DFT results

| Crystal | Space group | Case | Theory | Remark | Defect formation energy [eV] |
|---|---|---|---|---|---|
| Pt9CuSn2 | P4/mmm, #123 | neutral vacancy on the Sn sublattice (VSn), 24-atom supercell, elemental reference states | HSE06 hybrid DFT | doubtful: it includes the strain energy of another functional's geometry | 3.3 |